## ZnAlVO4 (Imma)
r2SCAN+U and HSE06 results
electronic permittivity: 3.80
ionic permittivity: 6.08
refractive index: 1.95
birefringence: 0.124
reflectance below the gap: 0.104
electronic polarisability: 8.11 Å³ per formula unit

## BaAl2Te4 (P4/nbm)
r2SCAN and r2SCAN+rVV10 results
electronic permittivity: 6.18
ionic permittivity: 3.09
refractive index: 2.49
birefringence: 0.223
reflectance below the gap: 0.182
electronic polarisability: 37.1 Å³ per formula unit